r2SCAN+rVV10 gives Ga3AsS3 in Cc a net magnetization of 0.00 μB per atom.
r²SCAN gives LaHfTaO$_6$ in Pna2$_1$ a net magnetization of 0.00 μB per atom.
r²SCAN gives NaSc6N2 in P3 (remark: the magnetic order is undecided) a net magnetization of 0.00 μB per atom.
HSE gives Pb12HgZr11O36 in P1 a net magnetization of 0.00 μB per atom.
r2SCAN+rVV10 predicts that W6MoSi14N28 in R3 has a net magnetization of 0.00 μB per atom.
r2SCANh gives luzonite-type InGa$_3$P$_4$ a net magnetization of 0.00 μB per atom.
r²SCAN gives VAlSi10C12 in P-42m a net magnetization of 0.00 μB per atom.
r2SCAN+rVV10 predicts that Hf6C5As2 in P-3m1 has a net magnetization of 0.00 μB per atom.
r²SCAN gives Li$_2$Sc$_3$Zr$_5$N$_9$ in P2/m a net magnetization of 0.00 μB per atom.
r2SCAN+rVV10 gives zinc aluminum telluride in Pmn2$_1$ a net magnetization of 0.00 μB per atom.
r²SCAN gives HfFePt2 in I4/mmm a net magnetization of 0.71 μB per atom.
r²SCAN gives Li$_3$Sc$_2$Ir$_3$ in P4/mmm a net magnetization of 0.00 μB per atom.
r²SCAN gives Mg$_3$Co$_8$Ni$_{12}$B$_6$ in Fm$\bar{3}$m (remark: the magnetic order is undecided) a net magnetization of 0.38 μB per atom.
r2SCAN+rVV10 predicts that Na$_2$Hf$_8$C$_7$O$_2$ in R$\bar{3}$m has a net magnetization of 0.00 μB per atom.
r²SCAN gives CuIn$_4$Nb$_5$O$_{20}$ in P$\bar{1}$ (remark: the magnetic order is undecided) a net magnetization of 0.00 μB per atom.
r²SCAN gives BaMgTaN$_3$ in Cmcm a net magnetization of 0.00 μB per atom.
r2SCAN+U+rVV10 predicts that LiNiF$_6$ in R$\bar{3}$ has a net magnetization of 0.12 μB per atom.
r²SCAN predicts that Sr$_3$Al$_2$P$_4$ in C2/c has a net magnetization of 0.00 μB per atom.
r²SCAN gives Zr$_3$N$_2$Se$_2$ in P6$_3$/mmc a net magnetization of 0.00 μB per atom.
r²SCAN predicts that MgCo2Ge in Fm-3m has a net magnetization of 0.00 μB per atom.
HSE06+D3 gives BiAsSe3 in Pnma a net magnetization of 0.00 μB per atom.
r²SCAN predicts that calcium ferrate(VI) in I4$_1$/amd has a net magnetization of 0.00 μB per atom.
r²SCAN gives Ti$_2$IrBe in Fm$\bar{3}$m a net magnetization of 0.07 μB per atom.
r²SCAN gives Co$_3$IrGe$_6$Te$_2$ in P1 (remark: the magnetic order is undecided) a net magnetization of 0.09 μB per atom.
HSE predicts that InGaTeSe in P-6m2 has a net magnetization of 0.00 μB per atom.
r²SCAN gives chalcopyrite Ga$_2$AsP a net magnetization of 0.00 μB per atom.
r²SCAN gives Mo$_2$TcGe$_3$Si$_3$ in Cmme a net magnetization of 0.00 μB per atom.
r2SCAN+rVV10 predicts that CuBSe$_2$ in Pna2$_1$ has a net magnetization of 0.00 μB per atom.
r²SCAN predicts that C36 TaZn2 in P63/mmc has a net magnetization of 0.00 μB per atom.
r²SCAN predicts that Sc8Ti13C19 in P-3 has a net magnetization of 0.00 μB per atom.
r2SCAN+rVV10 gives K$_2$Pt$_2$In in C2/c a net magnetization of 0.00 μB per atom.
r2SCAN+rVV10 predicts that AgPt$_2$Se$_3$ in P$\bar{3}$m1 has a net magnetization of 0.00 μB per atom.